First-principles data

single arsenic vacancy near the interface of fully strained Al0.25Ga0.75As on (001)-oriented GaAs, at a depth of 5.0 Å in the Al0.25Ga0.75As from interface 1, with 1 Al + 3 Ga as nearest neighbors; HSE06 (remark: one site in one model; one charge is only metastable; this method missed its lab check); ε_vert(+2→+1) − E_VBM(GaAs): 0.35 eV; E_relax after vertical transition (+2 → +1): 0.68 eV; ΔQ = (Σ mi ΔR_i²)^½ between charge states +2 and +1: 9.4 amu^½ Å
V_Ga near the HfO2/GaAs(110) interface, 7.1 Å from interface 2 on the GaAs side, lower GaAs (110) abutting HfO2, 4×As coordination; HSE06 (remark: one site in one model; a metastable level; the defect moves or rebonds away from this site; this method missed its lab check; includes rebonding); ε_vert(0→-1) − E_VBM(GaAs): 1.29 eV; E_relax after vertical transition (0 → -1): 1.22 eV; ΔQ = (Σ mi ΔR_i²)^½ between charge states 0 and -1: 19.6 amu^½ Å